With transition-state theory on optB88-vdW//r2SCAN+rVV10, we obtain for tricarbonyl(trimethylenemethane)ruthenium adsorbed on HfO₂(1̄11) (monoclinic, hydroxylated, terminal OH 2.3/nm², bridging OH 2.3/nm²) (1.31 nm² cell, gas at 10 Pa) (remark: not checked against measurements) a log10 θeq of the intact molecule at 250 °C, neglecting reactions of -6.0.